DFT results

According to r²SCAN+rVV10, rhenium oxytetrafluoride (C2/c, #15) has a ΔH_f of -2.28 eV/atom.
According to SG4, CuAg6Sn2 (P-62m) has a ΔH_f of 0.01 eV/atom.
According to GGA-PBEsol, Hf4ZrAg5 (P4/mmm, #123) has a ΔH_f of 0.00 eV/atom.
At the HSE level, PbWSSe3 (Pm, #6) (remark: doubtful: it includes the strain energy of another functional's geometry) shows a ΔH_f of -0.25 eV/atom.
At the MACE-MPA-0 (machine-learned potential) level, BaSr3Hf4O12 (Amm2, #38) shows a ΔH_f of -3.54 eV/atom.
According to SOGGA11, yttrium monocarbide (Cmcm, #63) has a ΔH_f of -0.16 eV/atom.
At the revTPSS level, Cu10AlIn (P-62m) shows a ΔH_f of -0.05 eV/atom.
According to vdW-DF3-opt2, LiAgF2 (Pmma, #51) has a ΔH_f of -1.82 eV/atom.
According to GGA-PBEsol, LaCoH6 (R-3m, #166) has a ΔH_f of -0.48 eV/atom.
According to HSE, Cs2HfI3Cl3 (Fmm2, #42) has a ΔH_f of -1.82 eV/atom.
According to PET-OMat-S (machine-learned potential), Hg5BeS3Se3 (P3m1, #156) has a ΔH_f of -0.21 eV/atom.
According to PET-OMat-S (machine-learned potential), HfZrS3Te (P3m1, #156) (remark: doubtful: it includes the strain energy of another functional's geometry) has a ΔH_f of -1.39 eV/atom.